Simulation summary

Task: estimate the r²SCAN result for ordered Ge<sub>0.1</sub>Sn<sub>0.9</sub> (R3m, no. 160) (+1.5% equibiaxial strain in (0001)).
Answer: min. optical phonon freq. at Γ (imag. as negative) 27.79 1/cm

Task: estimate the HSE result for ordered BeSnP<sub>0.5</sub>As<sub>1.5</sub> (C2, no. 5) (-1.5% equibiaxial strain in (001)) (remark: without LO-TO splitting).
Answer: ω<sub>max</sub>(Γ) 584 1/cm